Simulation summary

formula; symmetry; case; theory; electronic density of states near the Fermi level (within about 0.4 eV) [states/eV per atom]
orthorhombic ordered Ta0.25Nb0.75S2; Imm2; 4.5 GPa; SCAN+rVV10; 0.644
hexagonal ScHf3C2Te2; P-6m2; -; rMS-RPBEl; 0.317